According to r2SCAN+D4, Au substituting for Cd in AgCuCdSiTe4 (I-4) (1 in 5) has a calculated max. energy gap near E_F of 0.587 eV and a calculated E_LUMO − E_HOMO of 0.000 eV. According to r2SCAN meta-GGA, Li2MgCoF6 (R3) has a calculated max. energy gap near E_F of 1.984 eV and a calculated E_LUMO − E_HOMO of 1.984 eV.